{"compound": "monoclinic ordered Cd0.25Hg0.75Te0.5Se0.5", "space_group": "C2", "method": "Stillinger-Weber (force field)", "shear modulus (Hill average) [GPa]": 18.10, "Young's modulus (Hill average) [GPa]": 48.09, "highest zone-centre vibration of the computed cell [cm⁻¹]": 226.9, "energy of mixing from CdHg3Se4 and CdHg3Te4 in the I-42m structure [meV/atom]": 5.941, "Poisson's ratio (Hill average)": 0.329, "longitudinal speed of sound in a polycrystal [km/s]": 3.054}
{"compound": "In4LaY", "space_group": "F-43m", "method": "PET-OMAD-S (machine-learned potential)", "shear modulus (Hill average) [GPa]": 31.40, "Young's modulus (Hill average) [GPa]": 80.31, "elastic constant C11 [GPa]": 106.8, "elastic constant C12 [GPa]": 37.37, "elastic constant C44 [GPa]": 29.36, "Poisson's ratio (Hill average)": 0.279}